Simulation summary

[DFT-r2SCAN] c-In2O3, complex of Al substituting for In and C substituting for O (remark: the host may rearrange around C_O(+4)): association energy ((Al_In–C_O)[+4] formed from Al_In[0] + C_O[+4], energy cost of separating the pair) = 0.75 eV
[DFT-HSE06] ordered Hf0.5Zr0.5O2 (Pc), complex of La substituting for Zr and Sr substituting for Hf, alloy in an ordered configuration (remark: the host may rearrange around La_Zr–Sr_Hf(+1); the host may rearrange around Sr_Hf(+1)): association energy ((La_Zr–Sr_Hf)[+1] formed from La_Zr[0] + Sr_Hf[+1], energy cost of separating the pair) = 0.30 eV
[DFT-HSE06] monoclinic ZrO2 (P21/c), complex of Al substituting for Zr and Si substituting for Zr (remark: the host may rearrange around Al_Zr–Si_Zr(+2); the host may rearrange around Al_Zr(+1)): association energy ((Al_Zr–Si_Zr)[+2] formed from Al_Zr[+1] + Si_Zr[+1], energy cost of separating the pair) = 0.75 eV
[DFT-HSE06] α-GaN, complex of B substituting for Ga and a Ga interstitial (remark: B_Ga–Ga_i(+3) has rearranged away from the named sites): association energy (E_F at the VBM, energy cost of separating the pair) = 3.27 eV, association energy (E_F at midgap, energy cost of separating the pair) = 3.31 eV
[DFT-r2SCAN] monoclinic HfO2 (P21/c), complex of N substituting for O and Sc substituting for Hf: association energy ((N_O–Sc_Hf)[+1] formed from N_O[+2] + Sc_Hf[-1], energy cost of separating the pair) = 0.83 eV, association energy ((N_O–Sc_Hf)[-2] formed from N_O[-1] + Sc_Hf[-1], energy cost of separating the pair) = -0.37 eV
[PBE0] alpha-quartz SiO2 (P3221), complex of Mg substituting for Si and N substituting for O (remark: Mg_Si–N_O(-3) may not be converged; Mg_Si–N_O can rearrange into a lower defect): association energy ((Mg_Si–N_O)[-3] formed from Mg_Si[-2] + N_O[-1], energy cost of separating the pair) = -2.06 eV
[DFT-r2SCAN] zinc-blende ZnSe (F-43m), Cl on Se's site next to In on Zn's site: association energy ((Cl_Se–In_Zn)[+2] formed from Cl_Se[+1] + In_Zn[+1], energy cost of separating the pair) = -0.55 eV
[DFT-HSE06] diamond cubic Si, complex of a Sn substitutional and N at an interstitial site: association energy ((Sn_Si–N_i)[+1] formed from Sn_Si[0] + N_i[+1], energy cost of separating the pair) = 0.52 eV, association energy ((Sn_Si–N_i)[0] formed from Sn_Si[0] + N_i[0], energy cost of separating the pair) = 0.40 eV, association energy ((Sn_Si–N_i)[-1] formed from Sn_Si[0] + N_i[-1], energy cost of separating the pair) = 0.21 eV